Calculated properties

PBE+U run on Li₃Co₃RuO₈ (R3̄m) finished: V/N = 9.2 Å^3/atom
PBE run on TaNb₄C₅ (C2/m), uniaxial strain ε = +3% along [010] finished: electronic density of states near the Fermi level (within about 0.2 eV) = 0.350 states/eV per atom
PBE run on K2NaAsCl6 (Fm-3m), at 4 GPa finished: m_h* (harmonic average over directions) = 2.019 m₀
PBE run on Ge₅C (P6̄2m) finished: mass density = 5.393 g cm⁻³, average distance from each atom to its closest neighbor = 2.117 Å, lattice constant a = 6.594 Å, cell parameter along the c axis = 6.136 Å, avg. NN distance at the C site (4 neighbors) = 1.946 Å
HSE06 run on ZnSnO₂ (I4mm) finished: computed band gap = 2.22 eV
PBE0@PBE run on In₆Se₅S, atomically thin sheet (remark: doubtful) finished: electron affinity χ = 3.86 eV
rev-vdW-DF2 run on Ge₄SSe₂Te (Pm), uniaxial strain ε = +3.6% along [100] finished: m_h* (harmonic average over directions) = 0.798 m₀, strain energy = 1.757 meV atom⁻¹, longitudinal stress in uniaxial tension (+) or compression (−) = 0.650 GPa
PBE+D3(BJ) run on BiSbSe₃ (R3m), R3m chemical order, 50% hetero-pairs finished: V/N = 27.2 Å^3/atom
r2SCAN+SOC run on Pd3Mg (I4/mmm), on the lattice of Pd3Tl finished: electronic density of states near the Fermi level (within about 0.2 eV) = 0.873 states/eV per atom
PBEsol run on SiGe (R3m), +1.6% biaxial strain in the (0001) plane finished: strain energy = 6.347 meV atom⁻¹, average in-plane stress (tensile positive) = 2.901 GPa
PBE run on Co₄HfZrSi₄ (C2/m), uniaxial strain ε = -0.75% along [001] finished: longest Si–X distance (X = first-shell neighbor) = 2.344 Å, strain averaged over the two transverse directions = 0.215 %
r2SCAN run on MgZnS₂ (Cm) finished: computed band gap = 3.44 eV